Calculated properties

According to r2SCAN, Ba₂RhZn₃Ge₄ (P4̄m2) has a Ge 4s electron count per atom (filled states) of 1.7, a mean energy of the filled germanium 4s states measured from the Fermi level of -8.42 eV, a Ge 4p electron count per atom (filled states) of 3.5 and a mean energy of the filled germanium 4p states measured from the Fermi level of -2.72 eV.
According to r2SCAN, V₂O₃(SeO₄)₂ (C2/c) has an elastic stiffness constant C46 of -10.6 GPa.
At the r2SCAN level, Ca₂Au₈Zn₃Ga (C222) shows a reflectivity at 450 nm of 62 %, a reflectivity at 550 nm of 70 %, a reflectivity at 633 nm of 72 % and a reflectivity at 650 nm of 72 %.
According to r2SCAN, La2Cu4ZnAl3 (P-4m2) has a minimum copper–aluminum bond distance d_min of 2.46 angstrom, a minimum copper–zinc bond distance d_min of 2.50 angstrom and a minimum lanthanum–copper bond distance d_min of 3.24 angstrom.
At the r2SCAN level, Ti₄IrAg (P4/mmm) shows a calculated Eg^SOC of 0.00 eV.
According to r2SCAN, Cu5ZnGa2 (P4/mmm) has a Cu 3d electron count per atom (filled states) of 9.8, a mean energy of the filled copper 3d states measured from the Fermi level of -3.56 eV, a Zn 3d electron count per atom (filled states) of 10, a mean energy of the filled zinc 3d states measured from the Fermi level of -8.04 eV, a Ga 4s electron count per atom (filled states) of 1.4 and a mean energy of the filled gallium 4s states measured from the Fermi level of -7.47 eV.
At the r2SCAN level, ScMgB (P3̄m1) shows a L* (CIELAB colour) of 88, a CIELAB a* of -6, a CIE 1976 b* coordinate of 10 and a chroma in the CIE L*a*b* colour space of 12.
At the r2SCAN+U+rVV10 level, Cs₂LiNiBr₆ (P3̄m1) shows a magnetic moment at the Ni site of 1.43 μB and a magnetic moment at the Br site of -0.05 μB.
According to r2SCAN, CoNi₅Rh₂ (I4/mmm) has a magnetic moment per atom of 0.96 μB per atom.
At the r2SCAN+U level, AgV₂(P₂O₇)₂ (P1̄) shows a Js of 0.14 T.
According to r2SCAN, LaNi₉Ge₂ (I4₁/amd) has a bare Drude plasma energy of 2.69 eV, a minimum unscreened ħω_p over polarizations of 2.10 eV, a lowest plasmon energy ħω_pl of 14.28 eV, a quasi-static Q_LSPR (−ε1/ε2) at 633 nm of 0.52, an absorptance averaged over the solar spectrum in the opaque limit of 34 % and a fraction of daylight transmitted by a 10-nm-thick film of 23 %.
At the r2SCAN shifted to the HSE06 gap level, NaGa(SeO₃)₂ (Pnma) shows a n∞ of 1.85, an electronic dielectric constant of 3.43, a real refractive index (589 nm) of 1.88, a Δn(λ → ∞) of 0.111, a double refraction for 589 nm light of 0.121 and a V-number of 37.
At the r2SCAN level, Zr₂PtSi₂ (C2/m) shows an elastic stiffness constant C44 of 92.7 GPa, an elastic stiffness constant C55 of 97.5 GPa, an elastic stiffness constant C66 of 97.0 GPa, an elastic stiffness constant C15 of -0.7 GPa, an elastic stiffness constant C25 of 10.2 GPa and an elastic stiffness constant C35 of 9.4 GPa.
According to r2SCAN+rVV10, LaPdBi₂ (P4/nmm) has an imaginary part of the dielectric constant due to interband transitions at 3 eV of 11 and an imaginary part of the dielectric constant due to interband transitions at 5 eV of 7.6.
According to r2SCAN+rVV10, BiSbTe (Pnma) has a Bi 6s electron count per atom (filled states) of 1.9, a mean energy of the filled bismuth 6s states measured from the Fermi level of -11.15 eV, a Bi 6p electron count per atom (filled states) of 2.7, a Sb 5s electron count per atom (filled states) of 1.8, a mean energy of the filled antimony 5s states measured from the Fermi level of -8.95 eV and a Sb 5p electron count per atom (filled states) of 3.2.
According to r2SCAN+rVV10, BiIn₄SnS₈ (R3m) has a minimum indium–sulfur bond distance d_min of 2.55 angstrom, a minimum tin–sulfur bond distance d_min of 2.63 angstrom and a minimum bismuth–sulfur bond distance d_min of 2.84 angstrom.
At the r2SCAN+rVV10 level, C₁₈H₈N₂ (P2₁/c) shows a formation energy of 0.35 eV/atom.
At the r2SCAN level, HfZrFeGe₂ (C2/m) shows a magnitude of e²qQ/h at the Zr site of 15.5 MHz, a position of the highest-frequency peak in the zirconium NQR spectrum of 4.33 MHz, a Fe-site Vzz of 2.83 ×10²¹ V/m² and an EFG asymmetry parameter η at the Fe site of 0.48.
According to r2SCAN, Zr₂Ta₄C₃As₃ (C2/c) has an orbital-resolved DOS at EF for Zr 4d (eV⁻¹ per Zr atom) of 0.28, an orbital-resolved DOS at EF for Ta 5d (eV⁻¹ per Ta atom) of 0.40, an orbital-resolved DOS at EF for C 2p (eV⁻¹ per C atom) of 0.054, an orbital-resolved DOS at EF for As 4s (eV⁻¹ per As atom) of 0.009 and an orbital-resolved DOS at EF for As 4p (eV⁻¹ per As atom) of 0.081.
According to r2SCAN, CeMg₂Ni₉ (R3̄m) has a magnetic moment per atom of 0.21 μB per atom.
According to r2SCAN, SmPdSb2 (P4/nmm) has a mean Sm Bader volume of 19.3 Å3, a mean Pd Bader volume of 19.4 Å3 and a mean Sb Bader volume of 29.1 Å3.
At the r2SCAN level, Ti4CuInN2 (P-6m2) shows a N(EF) of 0.55 per eV per atom.
At the r2SCAN level, La₃PdSn₃Ge₂ (P6̄2m) shows a mean La Bader volume of 23.7 Å3, a mean Pd Bader volume of 21.4 Å3, a mean Sn Bader volume of 27.3 Å3 and a mean Ge Bader volume of 27.9 Å3.
At the r2SCAN level, GdRh5Si3 (P63/m) shows an average volume per atom of 15.0 Å³/atom.